With r²SCAN, we obtain for Yb5Ir3 (P4/ncc) an enthalpy of formation of -0.67 eV per atom. With r²SCAN, we obtain for Ta3Fe2 (P4/mmm) a magnetization of 0.30 T and a spin polarization at EF of 49 %. With r²SCAN shifted to the HSE06 gap, we obtain for VTiNaO5 (No. 15) a RI (long-wavelength limit) of 2.15, a high-frequency dielectric constant of 4.62, an optical constant n at 589 nm of 2.24, a Δn (long-wavelength limit) of 0.190, a birefringence at 589 nm of 0.220 and a νd of 17. Calculations on Co2TaIn (Fm-3m) with r²SCAN with spin–orbit coupling yield a cobalt orbital moment m_orb for S ∥ a of 0.055 μ_B and a tantalum orbital moment m_orb for S ∥ a of 0.002 μ_B. Calculations on Au4AgBa2Si3 (No. 115) with r²SCAN yield a density of states at the Fermi level of 0.38 per eV per atom. Calculations on Pd7Ca3Si4 (No. 12) with r²SCAN yield an enthalpy of formation of -0.79 eV per atom. Calculations on FeCuYRaO5 (No. 99) with r²SCAN+U yield an enthalpy of formation of -2.43 eV per atom. With r²SCAN with spin–orbit coupling, we obtain for BaSb2Te4 (No. 43) a SOC-induced valence-band spin splitting of 1 meV and a spin-orbit-induced spin splitting in the conduction band of 130 meV. With r²SCAN+U, we obtain for Mn3ZnF8 (No. 21) an effective density of states in the valence band at room temperature of 2.2e+21 per cm³, an E(VB) − E(VB−1) in the spin channel of the valence-band maximum of 0.00 eV and a splitting between the highest spin-up and highest spin-down valence states of 0.25 eV. Calculations on the 189Os Mössbauer resonance in OsNiAcO6 (No. 149) with r²SCAN yield an Os IS (vs. 189Ir source) of -1.69 mm/s. With r²SCAN+rVV10, we obtain for CoK5PoO2 (No. 123) an E(VB) − E(VB−1) in the spin channel of the valence-band maximum of 0.03 eV. With r²SCAN+rVV10, we obtain for C17H11AuClN5Pt (Cmc21) an energy above the hull (EAH) of 295 meV atom⁻¹, an atomization energy per atom of 5.26 eV per atom, a crystallographic density Dx of 2.86 g/cm3 and a formation energy with SOC of 0.077 eV per atom. With r²SCAN, we obtain for the 193Ir Mössbauer resonance in Ir3Sc2Si (No. 166) an Ir Mössbauer shift δ (w.r.t. Ir metal) of 0.71 mm/s. Calculations on Cu3Rh2Sr2 (No. 12) with r²SCAN yield a density of states at the Fermi level of 0.36 per eV per atom. With r²SCAN, we obtain for ZnZr3N (No. 63) an optical reflectivity R at 450 nm of 45 %, an optical reflectivity R at 550 nm of 52 %, an optical reflectivity R at 633 nm of 55 % and an optical reflectivity R at 650 nm of 55 %. Calculations on Pd4IrMg5 (No. 123) with r²SCAN yield a small-sphere absorption in water over the 400–700 nm range of 26 μm²/μm³ and a small-sphere absorption in water over the 700–1350 nm range of 4.2 μm²/μm³.